## Heusler ScPd2Al (space group Fm-3m), (110) surface, 8.9 Å film
vdW-DF-cx results
remark: doubtful
near-Fermi-level density of states (DOS, window half-width ≈ 0.2 eV): 0.570 states/eV per atom

## Ag2Pd3Sn (space group C2/m)
PBEsol results
near-Fermi-level density of states (DOS, window half-width ≈ 0.2 eV): 0.310 states/eV per atom

## tetragonal CaSr$_2$(110) (space group I4/mmm), 8.7 Å film
HSE06 results
near-Fermi-level density of states (DOS, window half-width ≈ 0.2 eV): 1.063 states/eV per atom

## GeScTe, (100)-cut slab, about 10 Å thick (on the ordered crystal's own axes)
SCAN+rVV10 results
remark: doubtful
near-Fermi-level density of states (DOS, window half-width ≈ 0.2 eV): 0.473 states/eV per atom